Formula & Symmetry & Functional & Result \\
\hline
Sc2Co2Al & Immm & r²SCAN, with the LDA for the positron & bulk positron lifetime 143.2 ps \\
magnesium mercury cobalt sulfide Mg4Hg11CoS16 & I-42m, tetragonal & r²SCAN+rVV10 & volume per atom 24.2 Å³/atom \\
CaTe3O8 & C2/c & HSE06 & calculated Eg 3.70 eV \\
palladium phosphide Pd6P & P2_1/c, monoclinic & r2SCAN & mass density 10.56 g/cm^3; ΔE vs. competing phases -16 meV per atom; E_coh 4.32 eV atom⁻¹; DOS(EF) 0.46 per eV per atom \\